First-principles data

Task: estimate the PBEsol result for hexagonal RbTiPBr2 [P-6m2].
Answer: electronic density of states near the Fermi level (within about 0.2 eV) 0.264 states/eV per atom, arithmetic mean of the Voigt and Reuss shear moduli 8.59 GPa, Young's modulus (Voigt–Reuss–Hill average) 24.05 GPa, elastic constant C11 51.31 GPa, elastic constant C12 49.69 GPa and elastic constant C13 18.41 GPa

Task: estimate the PBEsol result for the (010) surface of TiMoSi2 [P-6m2] (7.3 Å film).
Answer: electronic density of states near the Fermi level (within about 0.2 eV) 0.803 states/eV per atom

Q: What does LDA give for orthorhombic TiW (100) [Cmmm] (thickness t = 7.8 Å)?
A: The electronic density of states near the Fermi level (within about 0.2 eV) is 1.214 states/eV per atom.

Task: estimate the PBE result for orthorhombic NbPS (001) [Immm] (thickness t = 17.8 Å).
Answer: electronic density of states near the Fermi level (within about 0.2 eV) 0.425 states/eV per atom

Task: estimate the rVV10 result for the (001) surface of α-MoSi2 [I4/mmm] (15.6 Å film).
Answer: electronic density of states near the Fermi level (within about 0.2 eV) 0.253 states/eV per atom

Q: What does PBE give for the (110) surface of Ni2ZnCu [Fm-3m] (4.0 Å film) (remark: doubtful)?
A: The electronic density of states near the Fermi level (within about 0.2 eV) is 0.923 states/eV per atom.

Task: estimate the PBEsol result for orthorhombic CoCuAl2 (100) [Pmn21] (thickness t = 8.3 Å).
Answer: electronic density of states near the Fermi level (within about 0.2 eV) 0.401 states/eV per atom

Q: What does WC give for tetragonal Co2B (101) [I4/mcm] (thickness t = 6.4 Å)?
A: The electronic density of states near the Fermi level (within about 0.2 eV) is 1.222 states/eV per atom, the spin polarisation near the Fermi level is -58.85 % and the max. atomic spin moment ms is 1.258 Bohr magnetons.

Task: estimate the r²SCAN result for the (100) surface of PtPdGeSi [Pmn21] (7.1 Å film).
Answer: electronic density of states near the Fermi level (within about 0.2 eV) 0.372 states/eV per atom

Q: What does PBEsol give for orthorhombic TaSi2 (001) [Fddd] (thickness t = 10.8 Å)?
A: The electronic density of states near the Fermi level (within about 0.2 eV) is 0.645 states/eV per atom.

Q: What does PBE give for the (001) surface of Cs2AgF4 [I4/mmm] (22.2 Å film)?
A: The electronic density of states near the Fermi level (within about 0.2 eV) is 0.456 states/eV per atom.

Task: estimate the PBEsol result for hexagonal Au2InGa2 (0001) [P63/mmc] (thickness t = 19.7 Å) (remark: doubtful).
Answer: electronic density of states near the Fermi level (within about 0.2 eV) 0.412 states/eV per atom

Q: What does revPBE give for rhombohedral Bi (remark: doubtful)?
A: The electronic density of states near the Fermi level (within about 0.2 eV) is 0.040 states/eV per atom.

Task: estimate the PBEsol result for hexagonal TaNbCP [P-6m2].
Answer: electronic density of states near the Fermi level (within about 0.2 eV) 0.494 states/eV per atom, ⟨vF⟩ 4.975 10⁵ m/s, arithmetic mean of the Voigt and Reuss shear moduli 48.72 GPa, Young's modulus (Voigt–Reuss–Hill average) 134.6 GPa, elastic constant C11 245.3 GPa and elastic constant C12 222.8 GPa

Task: estimate the r²SCAN result for orthorhombic HfVSi4 (010) [Amm2] (thickness t = 3.6 Å).
Answer: electronic density of states near the Fermi level (within about 0.2 eV) 0.949 states/eV per atom

Q: What does PBEsol give for C49 ZrSi2 (110) (thickness t = 7.1 Å)?
A: The electronic density of states near the Fermi level (within about 0.2 eV) is 0.404 states/eV per atom.